Computed values

- Ca₂TiRuO₆ in Pmm2, no. 25: DFT (PBE) density of states within about 0.2 eV of the Fermi level 0.327 states/eV per atom
- CsAgF₃ in I4/mcm, no. 140, -3.6% biaxial strain in (100), no Poisson relaxation: r2SCAN meta-GGA density of states within about 0.2 eV of the Fermi level 0.201 states/eV per atom, energy relative to the unstrained cell 23.97 meV/atom, mean in-plane stress, positive in tension -6.205 GPa
- TiRuCN in R3m, no. 160: DFT (PBE) density of states within about 0.2 eV of the Fermi level 0.667 states/eV per atom, mean Fermi velocity 2.443 10⁵ m/s
- Pd₄Co₂Si₃ in Amm2, no. 38: DFT-LDA (remark: doubtful: it includes the strain energy of another functional's geometry) energy of formation -0.62 eV/atom
- Si3CO8 in C2, -0.75% biaxial strain in the (001) plane: DFT (PBEsol) hole mass (harmonic mean over directions) 2.206 m_e, energy relative to the unstrained cell 0.413 meV/atom, mean in-plane stress, positive in tension -0.786 GPa
- awaruite (Ni₃Fe), +2.4% biaxial strain in (001), no Poisson relaxation: AM05 density of states within about 0.2 eV of the Fermi level 0.747 states/eV per atom, mean Fermi velocity 3.221 10⁵ m/s, spin polarisation near the Fermi level -59.33 %, largest spin moment on one atom 2.819 μB; vs observed: unstrained Ni3Fe (Cu3Au type, Pm-3m): ordered moment = 2.99 μB (for Fe, ordered state)
- MoGeHf in I4mm, no. 107: DFT (PBEsol) volume 16.9 Å³/atom
- ordered Mg₀.₅Cd₀.₂₅Zn₀.₂₅O in R3m, no. 160: WC mean electron mass 0.25 m_e